DFT results

Task: estimate the DFT-r2SCAN result for the orthorhombic SrCa(CO3)2 (100) surface [Pmc21] (outermost layer O, subsurface CaCO, from the bulk band edges).
Answer: electron affinity 1.43 eV

Q: What does DFT-r2SCAN give for the orthorhombic CoGeTe (010) surface [Pbca] (outermost layer Ge, subsurface Co, from the bulk band edges)?
A: The electron affinity is 4.70 eV.